DFT results

vdW-DF2 gives Ca₂In₂S₅ (space group P3̄m1, trigonal) (remark: without LO-TO splitting) a highest optical phonon frequency at Γ of 369 cm⁻¹.